Task: estimate the MS-PBEl result for CsCaP in P4/nmm (at 4 GPa).
Answer: atomic volume 31.8 Å3/atom

Task: estimate the WC result for WAlO4 in C2/m (+0.5% biaxial strain in the (010) plane).
Answer: calculated smallest valence-to-conduction band gap at the same k-point 1.125 eV

Q: What does GGA-PBEsol give for Pt5AlSn in P4/mmm, no. 123?
A: The C33 is 278.8 GPa, the C44 is 93.95 GPa, the Poisson's ratio (Voigt–Reuss–Hill average) is 0.329, the polycrystalline longitudinal sound velocity is 4.374 km s⁻¹, the S-wave velocity of the polycrystalline material is 2.209 km s⁻¹ and the Debye characteristic temperature from elastic data is 289.6 K.

Q: What does MACE-MPA-0 (machine-learned potential) give for La2Zn2AsSbO2 in P4mm, no. 99?
A: The K0 is 69 GPa.

Task: estimate the MACE-MPA-0 (machine-learned potential) result for CaCu3B in P-6m2, no. 187.
Answer: formation enthalpy 0.15 eV per atom

Task: estimate the PBEsol+DMFT result for K2VI3F in Immm, no. 71.
Answer: largest persistent d-electron local moment in the paramagnet 2.989 Bohr magnetons and largest instantaneous d-shell magnetic moment 3.043 Bohr magnetons

Q: What does TM give for NbGa in Cmcm, no. 63?
A: The atomic volume is 16.3 Å3/atom.

Q: What does GGA-PBEsol give for Au2In2SeS3 in Cm, no. 8?
A: The formation enthalpy is -0.35 eV per atom.

Task: estimate the r²SCAN result for α-Zn2V2O7 ((001) plane strained biaxially by +2%).
Answer: total energy per atom referenced to zero strain 3.229 meV atom⁻¹ and mean in-plane normal stress in the tension-positive convention 1.991 GPa

Q: What does MACE-MPA-0 (machine-learned potential) give for Eu4MgSe2Te3 in R3m, no. 160?
A: The C44 is 27.93 GPa, the Poisson's ratio (Voigt–Reuss–Hill average) is 0.284, the polycrystalline longitudinal sound velocity is 3.310 km s⁻¹, the S-wave velocity of the polycrystalline material is 1.818 km s⁻¹ and the Debye characteristic temperature from elastic data is 192.5 K.

Q: What does r²SCAN give for KS8 in I-4m2, no. 119?
A: The atomic volume is 29.6 Å3/atom.

Task: estimate the PET-OMAD-S (machine-learned potential) result for Ti4Pt4Sn3Si in Amm2, no. 38.
Answer: Voigt–Reuss–Hill shear modulus 59.66 GPa, Hill-averaged Young's modulus 157.8 GPa, Poisson's ratio (Voigt–Reuss–Hill average) 0.323, polycrystalline longitudinal sound velocity 4.764 km s⁻¹, S-wave velocity of the polycrystalline material 2.438 km s⁻¹ and Debye characteristic temperature from elastic data 306.4 K